Calculated properties

Hf7ZrCN7 in P1, No. 1, v_N (q = 0) (site 6 of 7), 32-atom supercell, referenced to the pure elements | GGA-PBE (remark: doubtful: it includes the strain energy of another functional's geometry) | defect formation enthalpy ΔHf 3.3 eV
Zn2SSe in P3m1, No. 156, v_Zn (q = 0) (next to 3 S and 1 Se), 36-atom supercell, referenced to the pure elements | MACE-MPA-0 (machine-learned potential) | defect formation enthalpy ΔHf 2.7 eV
manganite (HMnO2), v_O (q = 0) (3-fold site), 32-atom supercell, referenced to the pure elements | r²SCAN+rVV10 (remark: doubtful: it includes the strain energy of another functional's geometry) | defect formation enthalpy ΔHf 4.0 eV
Cd2SSe in P3m1, No. 156, v_Cd (q = 0) (next to 4 S), 32-atom supercell, referenced to the pure elements | SevenNet-l3i5 (machine-learned potential) | defect formation enthalpy ΔHf 3.1 eV
GeSiC2 in R3m, No. 160, Si_C (q = 0) (site 2 of 2), 28-atom supercell, referenced to the pure elements | GGA-PBE | defect formation enthalpy ΔHf 1.2 eV
InAl2P3 in P3m1, neutral P-on-In antisite, under -2.4% of biaxial strain in the (0001) plane ({111} on the underlying cubic axes), 24-atom cell, from the pure elements | MACE-MPA-0+D3(BJ) (machine-learned potential) | defect formation enthalpy ΔHf 1.1 eV
Mo2SSe3 in P3m1, No. 156, v_Mo (q = 0) (next to 6 Se), 24-atom supercell, referenced to the pure elements | PBE+D3(BJ) | defect formation enthalpy ΔHf 5.2 eV
GeBrI in P3m1, No. 156, v_Br (q = 0), 27-atom supercell, referenced to the pure elements | rev-vdW-DF2 (remark: doubtful) | defect formation enthalpy ΔHf 2.8 eV